[DFT (PBEsol)] GaAl2NSb2 (Cm): mean distance from the N site to its 4 nearest neighbours = 2.001 Å